Crystal & Symmetry & Method & Remark & Result \\
\hline
Ba7SrPb4Ti4O24 & R-3m & r²SCAN & - & shear modulus 90 GPa; Young's modulus 225 GPa \\
rock-salt NdN(100) deposited on monoclinic ScTaO₄(110) & - & r²SCAN+rVV10 with HSE06 band edges & 4f levels left out & valence offset (film less substrate) 3.62 eV; conduction offset (film less substrate) -1.68 eV \\
monoclinic BeKAs & C2/m & r²SCAN & - & smallest cell that fits Si(111) within 2% 39 Å²; strain at the best simple match to Si(111) 0.7 % \\
trigonal MgO₂H₂(0001) covered by tetragonal Sn(110) & - & r²SCAN+rVV10 & - & shortest distance across 2.78 Å; interface dipole 0.417 eV \\